Relaxed structures from a DFT study of interstitial H near the interface of orthorhombic HfO2(100) on amorphous SiO2

They can include metastable forms and reference structures, such as a clean host or a free molecule. Learned potentials proposed many of the starting structures, and made any amorphous part.

A periodic cell (HHf100O348Si74, charge +1), relaxed in HSE06:
523
Lattice="11.312 11.2991 0 -11.2096 11.2991 0 0 0 25.829" pbc="T T T"
O -1.609 7.976 0.018
O -0.085 10.22 0.035
O -1.56 19.268 0.012
O -0.042 21.517 0.04
O 6.773 12.376 0.146
O 2.88 6.013 0.154
O -6.307 7.632 0.214
O 4.942 7.641 0.216
O -4.495 12.375 0.151
O 2.936 17.306 0.159
O 0.35 6.771 0.324
O -4.013 8.846 0.259
O 7.243 8.847 0.265
O -1.933 13.208 0.289
O 9.333 13.214 0.3
O 0.402 18.067 0.317
O -8.811 10.912 0.38
O 2.455 10.925 0.386
O -6.338 15.448 0.422
O 4.93 15.449 0.417
Hf -8.812 13.133 0.949
Hf 2.452 13.137 0.945
Hf -2.179 4.122 0.958
Hf 1.098 4.967 0.97
Hf -2.131 15.415 0.953
Hf 1.147 16.263 0.963
Hf -7.707 9.287 1.076
Hf 3.552 9.301 1.094
Hf -0.005 8.577 1.196
Hf 0.042 19.868 1.194
Hf 4.62 5.874 1.291
Hf -4.451 10.682 1.259
Hf 6.809 10.684 1.262
Hf 4.676 17.17 1.295
Hf -3.064 7.384 1.406
Hf -0.784 11.91 1.43
Hf 10.476 11.906 1.437
Hf -5.329 14.093 1.354
Hf 5.931 14.094 1.355
Hf -3.015 18.677 1.401
O -2.501 10.71 1.75
O 8.759 10.711 1.753
O -6.989 12.905 1.783
O 4.275 12.907 1.785
O -0.341 15.001 1.848
O -0.39 3.708 1.851
O -4.702 6.192 1.883
O 1.859 8.432 1.896
O -4.655 17.49 1.881
O 1.911 19.728 1.885
O 0.943 1.092 2.448
O 2.014 3.388 2.436
O -5.95 10.054 2.392
O 5.313 10.054 2.398
O 0.995 12.392 2.445
O -3.542 14.623 2.42
O 7.721 14.624 2.419
O 2.066 14.69 2.432
O -2.403 5.593 2.576
O 3.198 5.564 2.647
O -7.106 7.874 2.637
O -1.373 7.907 2.558
O 4.155 7.874 2.643
O -2.354 16.89 2.574
O -1.326 19.203 2.555
O -0.265 10.193 2.67
O -4.749 12.313 2.721
O 6.514 12.315 2.72
O 3.253 16.864 2.65
O -0.214 21.489 2.673
O 0.719 6.125 2.943
O 0.769 17.425 2.939
O 7.479 8.645 2.982
O -3.782 8.65 2.981
O -8.244 10.684 3.021
O 3.02 10.682 3.018
O -5.92 15.306 3.027
O 5.342 15.309 3.023
O -1.491 1.626 3.111
O -1.441 12.923 3.107
Hf 0.26 2.838 3.611
Hf -4.227 5.097 3.642
Hf 2.418 7.297 3.61
Hf -6.619 11.81 3.595
Hf 4.645 11.811 3.598
Hf 0.311 14.136 3.607
Hf -4.177 16.395 3.641
Hf 2.468 18.596 3.604
Hf -2.02 9.662 3.707
Hf 9.239 9.658 3.709
Hf 3.42 4.057 4.009
Hf -0.994 6.28 4.016
Hf -5.627 8.558 3.956
Hf 5.636 8.556 3.959
Hf -9.998 10.834 3.976
Hf 1.263 10.835 3.974
Hf -3.29 13.107 4.014
Hf 7.973 13.107 4.015
Hf 3.47 15.357 4.008
Hf -0.945 17.576 4.013
O -0.955 4.225 4.522
O -5.454 6.503 4.479
O 5.806 6.501 4.481
O 1.252 8.751 4.502
O -3.188 11.059 4.528
O 8.073 11.059 4.528
O -7.72 13.265 4.462
O 3.542 13.266 4.46
O -0.905 15.523 4.519
O 1.302 20.049 4.498
O 0.513 1.283 5.017
O -1.729 8.077 5.047
O -6.212 10.318 5.011
O 5.05 10.317 5.012
O 0.565 12.582 5.013
O -3.936 14.856 5.049
O 7.326 14.856 5.049
O -1.677 19.373 5.045
O 2.742 5.803 5.107
O 2.792 17.103 5.105
O 1.672 3.535 5.214
O -2.824 5.806 5.2
O -7.333 8.052 5.235
O 3.928 8.05 5.24
O -0.585 10.339 5.245
O 1.723 14.835 5.208
O -2.774 17.105 5.199
O -0.534 21.637 5.247
O -5.05 12.595 5.307
O 6.21 12.594 5.305
O 0.175 6.513 5.723
O -4.338 8.794 5.675
O 6.925 8.794 5.676
O -8.803 11.047 5.713
O 2.46 11.047 5.711
O -2.08 13.324 5.75
O -6.554 15.55 5.717
O 4.708 15.55 5.713
O 0.225 17.812 5.72
O 9.181 13.323 5.752
Hf -2.193 4.071 6.279
Hf 4.553 6.32 6.263
Hf 0.072 8.598 6.253
Hf -4.437 10.852 6.264
Hf 6.825 10.851 6.264
Hf -8.915 13.09 6.263
Hf 2.345 13.091 6.26
Hf -2.143 15.37 6.277
Hf 4.604 17.62 6.259
Hf 0.123 19.896 6.251
Hf 1.355 5.112 6.648
Hf -3.178 7.399 6.581
Hf -7.625 9.639 6.598
Hf 3.635 9.638 6.599
Hf -0.891 11.927 6.595
Hf 10.371 11.926 6.597
Hf 5.883 14.167 6.648
Hf 1.406 16.411 6.643
Hf -3.127 18.696 6.582
Hf -5.379 14.166 6.65
O -4.865 6.207 7.105
O 1.91 8.524 7.131
O -4.815 17.508 7.109
O 1.963 19.821 7.125
O -0.366 3.961 7.167
O -2.624 10.79 7.163
O 8.638 10.79 7.165
O -7.101 13.038 7.183
O 4.161 13.038 7.18
O -0.315 15.259 7.161
O 0.826 1.135 7.583
O -1.401 7.931 7.628
O -5.871 10.204 7.635
O 5.391 10.203 7.633
O 0.876 12.433 7.575
O -1.35 19.23 7.627
O 3.14 5.642 7.678
O -3.606 14.727 7.702
O 7.657 14.725 7.701
O 3.192 16.939 7.672
O -2.517 5.665 7.816
O -6.999 7.943 7.835
O 4.26 7.944 7.84
O -0.267 10.173 7.796
O -2.467 16.964 7.814
O -0.214 21.472 7.798
O 1.98 3.378 7.916
O -4.716 12.454 7.946
O 6.547 12.453 7.945
O 2.032 14.675 7.905
O 0.765 6.239 8.339
O -3.763 8.531 8.323
O 7.498 8.529 8.324
O 0.816 17.538 8.334
O -1.523 1.74 8.415
O -8.195 10.777 8.36
O 3.067 10.778 8.36
O -1.474 13.037 8.414
O -5.975 15.241 8.417
O 5.289 15.241 8.411
Hf 0.18 2.869 8.925
Hf -4.342 5.195 8.884
Hf 2.495 7.398 8.858
Hf -2.07 9.7 8.854
Hf 9.192 9.696 8.856
Hf -6.492 11.935 8.931
Hf 4.77 11.933 8.929
Hf 0.23 14.168 8.919
Hf -4.292 16.495 8.888
Hf 2.545 18.697 8.851
Hf -10.043 10.782 9.131
Hf 1.218 10.777 9.128
Hf -1.093 6.396 9.163
Hf -1.042 17.691 9.162
Hf 3.413 4.021 9.332
Hf -5.583 8.669 9.269
Hf 5.679 8.667 9.273
Hf -3.314 13.215 9.326
Hf 7.949 13.212 9.324
Hf 3.462 15.316 9.322
O 1.206 8.727 9.646
O 1.262 20.03 9.642
O -5.583 6.576 9.674
O 5.672 6.573 9.677
O -0.984 4.329 9.817
O -0.937 15.627 9.81
O -3.02 11.215 9.945
O 8.247 11.216 9.948
O -7.697 13.249 9.972
O 3.57 13.248 9.971
O 0.622 1.217 10.095
O 0.683 12.513 10.081
O 2.719 5.813 10.241
O -1.702 8.136 10.214
O -6.122 10.43 10.227
O 5.148 10.431 10.223
O 2.773 17.109 10.23
O -1.649 19.433 10.214
O -0.596 10.338 10.329
O -0.543 21.635 10.332
O -2.883 5.949 10.373
O -3.942 14.999 10.387
O 7.324 14.997 10.385
O -2.833 17.249 10.371
O -7.394 8.163 10.505
O 3.868 8.167 10.517
O 1.593 3.529 10.61
O -5.055 12.749 10.593
O 6.211 12.746 10.592
O 1.647 14.825 10.591
O -4.294 8.918 10.945
O 6.973 8.918 10.945
O -0.004 6.539 11.002
O -6.582 15.588 11.042
O 4.684 15.587 11.028
O 0.054 17.84 10.993
O -2.153 2.201 11.132
O -9.002 10.817 11.095
O 2.253 10.808 11.097
O -2.108 13.498 11.13
Hf 4.443 6.381 11.42
Hf 0.119 8.633 11.413
Hf 4.494 17.675 11.407
Hf 0.174 19.929 11.409
Hf -2.253 4.257 11.463
Hf -9.048 12.848 11.486
Hf 2.211 12.843 11.48
Hf -2.206 15.558 11.467
Hf -4.556 10.927 11.637
Hf 6.709 10.92 11.637
Hf -1.274 11.706 11.645
Hf 9.992 11.706 11.646
Hf 1.228 5.255 11.83
Hf -3.062 7.535 11.812
Hf 1.281 16.548 11.82
Hf -3.006 18.831 11.818
O -4.901 6.331 12.14
Hf -5.322 14.339 12.08
Hf 5.936 14.331 12.065
O -4.849 17.639 12.139
O 1.806 8.206 12.285
Hf -7.92 9.464 12.264
Hf 3.329 9.465 12.286
O 1.864 19.51 12.277
O -0.456 3.979 12.51
O -0.397 15.278 12.483
O 0.274 1.477 12.608
O -2.829 11.042 12.564
O 8.435 11.051 12.568
O 0.327 12.774 12.581
O 3.002 5.789 12.812
O 3.06 17.08 12.798
O -1.4 8.158 12.861
O -0.304 10.287 12.901
O -7.752 12.313 12.936
O 3.507 12.293 12.93
O -1.34 19.455 12.864
O -0.249 21.587 12.904
O -2.505 5.784 12.959
O 5.16 10.35 13.043
O -6.103 10.358 13.04
O -2.45 17.084 12.956
O -6.661 7.717 13.127
O 4.602 7.712 13.147
O -5.135 12.56 13.095
O 6.127 12.555 13.094
O 1.891 3.273 13.249
O 1.942 14.565 13.221
O -3.758 15.089 13.194
O 7.494 15.083 13.196
Si 0.284 2.869 13.394
Si 0.329 14.164 13.379
Si -5.184 7.206 13.542
O -3.991 8.238 13.525
O 7.275 8.242 13.527
Si 6.085 7.204 13.55
O -6.674 14.71 13.572
O 4.582 14.696 13.551
Si -6.435 11.81 13.742
Si 4.827 11.804 13.737
O 0.855 17.127 13.743
O 0.797 5.829 13.759
Si -0.956 9.262 13.985
Si -0.889 20.554 13.988
Si -3.486 5.139 14.093
O -8.532 9.842 14.144
Si -3.412 16.435 14.113
O 2.711 9.84 14.163
Si 2.274 6.111 14.295
Si 3.205 14.79 14.339
Si 2.332 17.396 14.283
Si 3.161 3.503 14.363
O -4.811 5.987 14.592
O -4.745 17.284 14.593
O 0.303 8.71 14.818
O -0.208 13.983 14.84
O 0.38 20.01 14.812
O -0.24 2.686 14.876
O -2.091 9.603 15.092
O 9.203 9.601 15.111
O 2.938 16.16 15.141
Si 1.959 20.195 15.135
O 2.878 4.875 15.159
O 2.529 7.42 15.179
Si 1.878 8.908 15.161
O 2.608 18.709 15.154
O -6.461 11.972 15.371
O 4.804 11.966 15.369
O 2.882 13.628 15.429
O -2.608 4.973 15.45
O -8.371 13.648 15.465
O -2.527 16.274 15.452
O -10.821 11.589 15.984
O 0.429 11.596 15.95
Si -0.21 1.75 16.173
Si -0.177 13.069 16.167
Si -7.115 13.121 16.334
Si 4.12 13.111 16.315
O -1.817 7.362 16.432
O -1.714 18.641 16.42
O -6.173 14.447 16.503
O 5.066 14.449 16.467
Si -2.093 8.965 16.588
O -1.726 12.87 16.573
O 9.546 12.888 16.619
Si -1.993 20.226 16.597
Si -1.914 5.786 16.661
O -9.414 9.5 16.661
O 1.795 9.513 16.685
Si -1.821 17.055 16.691
O -0.497 5.028 16.98
O -0.425 16.309 17.027
Si 0.563 10.463 17.122
Si 0.67 21.723 17.133
O 0.612 13.93 17.283
O -3.736 14.373 17.281
O 7.492 14.408 17.269
O 0.508 2.611 17.352
O -3.517 9.16 17.389
O 7.8 9.158 17.409
O -0.851 9.669 17.367
O -0.748 20.946 17.374
Si -5.193 14.882 17.71
Si 6.005 14.917 17.677
O -7.54 12.69 17.846
O 3.717 12.697 17.836
Si 8.598 13.406 17.768
Si -2.539 13.468 17.826
Si -0.141 3.888 18.037
O -2.645 5.525 18.08
Si -0.153 15.106 18.09
O -5.139 16.454 18.115
O 6.106 16.493 18.057
O -2.602 16.859 18.076
O -10.284 11.248 18.483
O 0.872 11.304 18.475
O -1.62 3.137 18.693
O -3.164 12.246 18.659
O 7.999 12.268 18.685
O -1.503 14.392 18.67
Si -3.974 5.821 18.934
Si -4.216 8.922 18.858
Si 7.078 8.895 18.863
O -5.665 14.055 19.012
O 5.565 14.098 18.986
Si -3.894 17.093 18.972
O -3.968 7.375 19.24
O -5.824 9.049 19.157
O 5.47 9.066 19.154
H -2.076 3.71 19.338
O 0.581 4.364 19.346
O 7.296 7.365 19.26
Si -6.962 13.147 19.308
Si 4.277 13.168 19.3
O 0.73 15.619 19.312
O 1.283 6.897 19.664
O 1.305 18.196 19.667
O -3.483 9.928 19.881
O 7.81 9.916 19.894
Si 0.328 10.934 19.949
O 10.06 11.324 19.891
Si 0.394 22.229 19.935
O 0.549 9.354 20.036
Si -2.793 11.382 19.963
Si 8.48 11.366 19.958
O -1.22 11.241 20.087
O -6.499 11.846 20.115
O 4.78 11.88 20.104
O 0.548 20.653 20.098
O -3.799 4.994 20.315
O -7.928 13.959 20.346
O 3.324 13.975 20.344
Si 1.214 16.728 20.346
Si 1.161 5.458 20.378
O -8.21 8.728 20.379
O 3.087 8.722 20.379
O -3.763 16.355 20.393
Si 1.553 8.237 20.546
Si -6.604 8.787 20.58
Si 4.693 8.79 20.575
Si 1.573 19.52 20.561
O 2.618 5.071 20.881
O 2.695 16.411 20.878
O 1.067 11.744 21.113
O -10.27 11.771 21.128
O -3.274 12.188 21.247
O 5.132 15.634 21.181
O -6.144 15.656 21.189
O -6.092 7.436 21.314
O 5.194 7.447 21.323
O 8.091 12.188 21.262
Si 3.562 3.887 21.403
Si 3.607 15.207 21.397
Si 6.634 15.906 21.64
O 0.25 16.798 21.647
O 0.173 5.532 21.654
O -6.224 9.915 21.679
O 5.067 9.934 21.66
Si -6.541 11.486 21.697
Si 4.745 11.501 21.683
Si -4.641 15.919 21.673
O 1.067 7.94 22.064
O 1.119 19.218 22.084
O -4.005 14.564 22.247
O 7.319 14.562 22.188
O -7.978 11.747 22.319
O 3.329 11.771 22.339
Si -3.997 12.971 22.418
Si 7.314 12.971 22.411
Si -9.542 11.971 22.545
Si 1.752 11.971 22.541
O -5.492 12.374 22.539
O 5.823 12.379 22.504
O -4.732 5.785 22.742
Si 0.451 6.637 22.824
O -4.72 17.076 22.805
Si 0.512 17.895 22.817
Si -5.792 7.018 22.855
Si 5.463 7.029 22.869
O 3.348 3.661 22.994
O 3.409 14.97 22.989
O 1.367 2.146 23.139
O 1.438 13.441 23.134
O 4.083 6.699 23.621
O -10.033 10.885 23.649
O 1.261 10.886 23.647
O 4.16 17.955 23.628
O -0.908 6.769 23.671
O -5.084 8.208 23.716
O 6.169 8.227 23.723
O -0.846 18.042 23.665
O 1.621 6.228 23.834
O -3.137 12.706 23.765
O 8.152 12.726 23.768
O 1.685 17.499 23.834
Si 2.496 2.848 24.116
Si 2.558 14.153 24.111
Si 2.83 6.962 24.647
Si 2.893 18.238 24.639
O -7.914 13.032 24.936
O 3.364 13.045 24.938
O 2.66 8.484 25.149
O 2.733 19.766 25.129
Si -5.384 8.67 25.22
Si 5.87 8.678 25.228
Si -10.115 11.062 25.237
Si 1.156 11.066 25.234
Si -1.109 6.434 25.263
Si -3.305 13.22 25.26
Si 7.965 13.227 25.268
Si -1.058 17.725 25.256
O 1.872 3.575 25.481
O -0.619 4.792 25.514
O 1.925 14.876 25.475
O -0.568 16.084 25.516
O -6.056 10.091 25.608
O 5.202 10.1 25.619
O -3.795 14.717 25.619
O 7.472 14.722 25.616
O 0.585 1.227 25.757
O -2.656 5.89 25.806
O 0.641 12.529 25.751
O -2.605 17.183 25.804
